First-principles data

Formula; Space group; System; expt.; Method; Remark; Electron work function [eV]
GaPtY (10-10); P-62m, No. 189; thickness t = 6.3 Å; -; DFT-PBEsol; -; 3.1
HfN2Ti (110); P4/mmm, No. 123; thickness t = 4.4 Å; -; DFT-PBE; -; 2.5
theta-tantalum nitride (11-20); P-6m2, No. 187; thickness t = 7.3 Å; TaN (phase not stated): work function 4.3 eV (film, approximate, gate metal); optB86b-vdW; -; 4.6
Ni2SeTe; R3m, No. 160; freestanding sheet, 2L; -; PBE+D3(BJ); doubtful; 4.9
gallium antimonide (GaSb); P4/mmm, No. 123; (110) facet, thickness t = 5.8 Å; GaSb (F-43m): work function 4.55 eV (single crystal, (110) face, p-type); PBEsol+D3(BJ); -; 4.7
rock-salt titanium nitride (110); Fm-3m, No. 225; thickness t = 9.0 Å; TiN (Fm-3m): work function 3.75 eV; WC; -; 2.9
TaW; Cmmm; (010) surface, 9.3 Å film; -; DFT-PBE; -; 4.7
MoSSe; P63mc, No. 186; freestanding sheet, 4L; -; DFT (LDA); doubtful; 3.9
TaVNbWO8; Imm2; (100) surface, 10.0 Å film; -; DFT-PBEsol; -; 4.0
SSeW; P3m1, No. 156; freestanding sheet, 4L; -; PBE+D3(BJ); doubtful; 3.3
titanium (Ti); P6/mmm, No. 191; (0001) facet, thickness t = 13.0 Å; Ti (hcp, P63/mmc): work function 4.45 eV ((0001) face); DFT-PBE; -; 3.7
GeMoSi3W (010); Amm2, No. 38; thickness t = 9.2 Å; -; DFT (r2SCAN); -; 4.3
MoNbS4; C2/m, No. 12; freestanding sheet, 2L; -; DFT-PBE; -; 6.1
silver (Ag); -; (0001) thin film, roughly 12 Å in thickness, outermost Ag sites occupied by Cu; -; DFT-PBE; -; 4.5
G-phase Al12Mn (001); -; thickness t = 11.1 Å; -; DFT-PBEsol; -; 4.0
W; Im-3m; (110) surface, 9.0 Å film; work function 5.18 eV (single crystal, (110) face, extrapolated to 0 K from 1845-2136 K, thermionic); DFT-PBE; -; 4.8
LaTh3Zn2 (110); Fmm2, No. 42; thickness t = 9.7 Å; -; DFT (r2SCAN); -; 3.2
AlNbTe4; -; sheet; -; DFT-PBEsol; -; 5.0
BiMg2 (010); Amm2, No. 38; thickness t = 5.3 Å; -; DFT-PBEsol; -; 3.3
Pd3Rb2Se4 (010); Fddd, No. 70; thickness t = 8.3 Å; -; DFT-PBEsol; -; 4.4
AuPdSn8 (010); C222, No. 21; thickness t = 17.4 Å; -; DFT (LDA); -; 4.2
Al4Ga2Se3Te3; -; Pb substitutional on Ga (Pb_Ga) (next to 1 Al and 3 Se) in a sheet, 25% Pb substitution; -; DFT-PBE; doubtful; 4.5
PtCu; C2/m; (100) surface, 10.6 Å film; -; DFT-PBEsol; -; 4.9
Bi2Li3Y (10-10); P-3m1, No. 164; thickness t = 12.1 Å; -; DFT-PBE; -; 3.7
AlIn2N5Sc2 (100); C2/m, No. 12; thickness t = 9.1 Å; -; DFT (r2SCAN); -; 5.1
indium (In); Cmce, No. 64; (001) facet, thickness t = 5.1 Å; In (I4/mmm): work function 4.02 eV; DFT-PBE; -; 4.0
MnFe2Co2; Imm2; (010) surface, 6.9 Å film; -; DFT (r2SCAN); doubtful; 4.6
Al2Cu; Cmcm; (010) surface, 17.5 Å film; -; DFT-PBE; -; 4.4
tantalum carbide (TaC); -; (001) thin film, roughly 13 Å in thickness, outermost Ta sites occupied by Nb; -; DFT-PBE; -; 3.6
L12 NbZn3; Pm-3m; (111) surface, 9.1 Å film; -; DFT-PBEsol; -; 4.3
S4SnTa; P2/m, No. 10; freestanding sheet, 2L; -; PBE+D3(BJ); -; 5.5
Ta2NbC3; Immm; (001) surface, 4.7 Å film; -; DFT (r2SCAN); -; 4.2